DFT results

[r2SCAN meta-GGA] BaSrCuSi3 [Fmmm]: mean Bader basin volume V_Bader of Ba = 26.5 Å³, mean Bader basin volume V_Bader of Sr = 20.3 Å³, mean Bader basin volume V_Bader of Cu = 20.5 Å³, mean Bader basin volume V_Bader of Si = 25.6 Å³
[r2SCAN+rVV10] rhombohedral TeSe₂ [R3̄m, no. 166]: mean Bader basin volume V_Bader of Te = 22.2 Å³, mean Bader basin volume V_Bader of Se = 30.4 Å³
[r2SCAN meta-GGA] trigonal HfFe₈Al₃ [P3m1, no. 156]: mean Bader basin volume V_Bader of Hf = 13.5 Å³, mean Bader basin volume V_Bader of Fe = 14.1 Å³, mean Bader basin volume V_Bader of Al = 10.6 Å³
[r2SCAN meta-GGA] orthorhombic Sc₃Au₂In₂ [Cmmm, no. 65]: mean Bader basin volume V_Bader of Sc = 12.7 Å³, mean Bader basin volume V_Bader of Au = 24.5 Å³, mean Bader basin volume V_Bader of In = 29.8 Å³
[r2SCAN meta-GGA] tetragonal CaGeP₂ [I4̄2d, no. 122]: mean Bader basin volume V_Bader of Ca = 15.1 Å³, mean Bader basin volume V_Bader of Ge = 16.1 Å³, mean Bader basin volume V_Bader of P = 30.5 Å³
[r2SCAN meta-GGA] tetragonal Mg₃Au₅ [P4/mmm, no. 123]: mean Bader basin volume V_Bader of Mg = 5.6 Å³, mean Bader basin volume V_Bader of Au = 24.7 Å³
[r2SCAN meta-GGA] tetragonal IrGa₅ [I4/mcm, no. 140]: mean Bader basin volume V_Bader of Ir = 21.2 Å³, mean Bader basin volume V_Bader of Ga = 16.0 Å³
[r2SCAN+rVV10] monoclinic BiGaTe [Pm, no. 6]: mean Bader basin volume V_Bader of Bi = 42.9 Å³, mean Bader basin volume V_Bader of Ga = 20.2 Å³, mean Bader basin volume V_Bader of Te = 41.1 Å³
[r2SCAN meta-GGA] orthorhombic Sr₃In₆Sn₅ [Pmmn, no. 59]: mean Bader basin volume V_Bader of Sr = 22.4 Å³, mean Bader basin volume V_Bader of In = 29.8 Å³, mean Bader basin volume V_Bader of Sn = 35.3 Å³
[r2SCAN+U+rVV10] monoclinic In₄CrBr₇ [C2/m, no. 12]: mean Bader basin volume V_Bader of In = 28.1 Å³, mean Bader basin volume V_Bader of Cr = 10.8 Å³, mean Bader basin volume V_Bader of Br = 33.8 Å³
[r2SCAN+U+rVV10] monoclinic VBrCl₃ [P2₁/m, no. 11]: mean Bader basin volume V_Bader of V = 10.0 Å³, mean Bader basin volume V_Bader of Br = 37.7 Å³, mean Bader basin volume V_Bader of Cl = 33.4 Å³
[r2SCAN meta-GGA] monoclinic GeTe₂O₆ [C2/c, no. 15]: mean Bader basin volume V_Bader of Ge = 8.2 Å³, mean Bader basin volume V_Bader of Te = 20.3 Å³, mean Bader basin volume V_Bader of O = 16.9 Å³
[r2SCAN meta-GGA] cubic Ti₆Zn₂CN [Fm3̄m, no. 225]: mean Bader basin volume V_Bader of Ti = 11.3 Å³, mean Bader basin volume V_Bader of Zn = 23.2 Å³, mean Bader basin volume V_Bader of C = 13.6 Å³, mean Bader basin volume V_Bader of N = 11.8 Å³
[r2SCAN+U+rVV10] monoclinic CsSrVI₆ [C2, no. 5]: mean Bader basin volume V_Bader of Cs = 41.1 Å³, mean Bader basin volume V_Bader of Sr = 20.6 Å³, mean Bader basin volume V_Bader of V = 11.8 Å³, mean Bader basin volume V_Bader of I = 54.2 Å³
[r2SCAN meta-GGA] monoclinic SrAgZn₁₁ [C2/m, no. 12]: mean Bader basin volume V_Bader of Sr = 18.1 Å³, mean Bader basin volume V_Bader of Ag = 19.1 Å³, mean Bader basin volume V_Bader of Zn = 15.8 Å³
[r2SCAN meta-GGA] monoclinic CeFeSb₂ [C2/m, no. 12]: mean Bader basin volume V_Bader of Ce = 22.0 Å³, mean Bader basin volume V_Bader of Fe = 15.4 Å³, mean Bader basin volume V_Bader of Sb = 30.8 Å³